DFT results

We ran r2SCAN+U+rVV10 shifted to the HSE06 gap on Cs3MgMn2Cl9 (R3m) and found that its long-wavelength limit of the optical refractive index n_∞ is 1.73, its ion-clamped dielectric constant is 2.98, its n(589 nm) is 1.75, its static electronic birefringence is 0.010, its optical birefringence at 589 nm is 0.011 and its V_d is 47.
When La5Rh2 (C2/c) is calculated with DFT-r2SCAN, the average Bader volume of La is 29.9 Å^3 and the average Bader volume of Rh is 31.8 Å^3.
When (NH4)2NbCl6 (Fm-3m) is calculated with r2SCAN+rVV10 shifted to the HSE06 gap, the α_dir(589 nm) is 0.026 per μm and the theoretical maximum power conversion efficiency of a 0.5 μm thick solar cell from direct absorption is 9.9 %.
We ran DFT-r2SCAN on BaCa2Ag2 (Cmc2_1) and found that its (ρλ)_max (worst transport axis) is 32.0 ×10⁻¹⁶ Ω m².
When RbNaTlBi (R3m) is calculated with DFT-r2SCAN, the bandgap (r2SCAN, SOC not included) is 0.63 eV.
When Rb2Mg3ScF12 (R-3m) is calculated with DFT-r2SCAN, the Drude plasma energy ħΩ_p is 0.67 eV, the Fermi velocity v_F (rms) is 0.69 ×10⁵ m/s, the ρ_0 × λ is 79.6 ×10⁻¹⁶ Ω m², the minimum plasma frequency is 0.18 eV, the maximum plasma frequency is 0.81 eV and the product of bulk resistivity and mean free path (ρ_0λ) along the optimal axis is 54.8 ×10⁻¹⁶ Ω m².
When Y5Ga2Si2 (Cmce) is calculated with DFT-r2SCAN, the mean atomic volume is 24 Å³ per atom.
We ran r2SCAN+rVV10 on TlHfH2Cl8 (C2/m) and found that its σ_abs/V for a small spherical nanoparticle in water at λ = 400–700 nm is 4.5 μm²/μm³ and its σ_abs/V for a small spherical nanoparticle in water at λ = 700–1350 nm is 10 μm²/μm³.
When MgIrGa (P-6m2) is calculated with DFT-r2SCAN, the CIELAB lightness L* is 77, the CIELAB a* (+ red, − green) is -1, the b* coordinate in CIELAB colour space is -3 and the chroma (C*_ab) is 3.
When Na2PdAuIn4 (Amm2) is calculated with DFT-r2SCAN, the bare Drude plasma energy is 4.86 eV, the lowest principal unscreened plasma frequency is 3.97 eV, the lowest-energy plasmon is 10.78 eV, the −ε_1/ε_2 at 633 nm is 0.53, the solar absorptance at zero transmittance is 33 % and the visible light transmittance of a 10 nm film is 25 %.
When TmBi2O4Cl (P4/mmm) is calculated with DFT-r2SCAN, the mean atoms-in-molecules (AIM) charge on Tm is 2.26 e, the mean atoms-in-molecules (AIM) charge on Bi is 1.89 e, the mean atoms-in-molecules (AIM) charge on O is -1.32 e and the mean atoms-in-molecules (AIM) charge on Cl is -0.78 e.
We ran r2SCAN+rVV10 on Sr4As (Pm-3m) and found that its density of states at the Fermi level is 0.60 per eV per atom.